First-principles data

At the MACE-MPA-0 (machine-learned potential) level, Hg₂Zn₃S₃Te₂ in R3m shows a lowest zone-centre optic mode frequency (negative when imaginary) of 19.80 cm^-1. According to r2SCAN+D3(BJ), C34H26 in P-1 (at 1 GPa) has a lowest zone-centre optic mode frequency (negative when imaginary) of 67.01 cm^-1. According to vdW-DF-cx, Sb₂Se₂S in R3m has a lowest zone-centre optic mode frequency (negative when imaginary) of 56.91 cm^-1. According to rVV10, C7H6N4Se in P-1 has a lowest zone-centre optic mode frequency (negative when imaginary) of 35.88 cm^-1. At the PET-MAD-S 1.6 (machine-learned potential) level, cesium magnesium tin telluride (Cs₂MgSnTe₄) in I4̄2m shows a lowest zone-centre optic mode frequency (negative when imaginary) of 40.46 cm^-1. According to DFT (LDA), Ta₂MnFeIr₂Al₂ in P4̄m2 has a lowest zone-centre optic mode frequency (negative when imaginary) of 107.6 cm^-1. According to SevenNet-0 (machine-learned potential), nickel manganese antimonide (Ni₅Mn₂Sb) in I4/mmm (remark: doubtful: it relaxed to a cell whose proportions differ from the given one's by over 8%) has a lowest zone-centre optic mode frequency (negative when imaginary) of 75.87 cm^-1. According to revPBE0, sodium monouranate in Cmmm has a lowest zone-centre optic mode frequency (negative when imaginary) of 69.87 cm^-1. According to DFT-PBEsol, Mg2AgAlSe4 in I-42m has a lowest zone-centre optic mode frequency (negative when imaginary) of 42.75 cm^-1, a mean high-frequency relative permittivity of 5.820 and an isotropically averaged refractive index n(λ → ∞) of 2.413. According to SevenNet-0 (machine-learned potential), PbInAsSe in R3m has a lowest zone-centre optic mode frequency (negative when imaginary) of 26.51 cm^-1. According to DFT-PBEsol, Zr4AuIn3 in P4/mmm has a lowest zone-centre optic mode frequency (negative when imaginary) of 54.26 cm^-1. At the MACE-MPA-0 (machine-learned potential) level, RuPd₃ intermetallic in Pm3̄m shows a lowest zone-centre optic mode frequency (negative when imaginary) of 118.3 cm^-1.